DFT results

When Te on a lattice site in diamond cubic silicon (space group Fd-3m) (defect charge of +2) is calculated with r2SCAN, the distance of the tellurium atom from its nominal lattice position is 0.01 angstrom.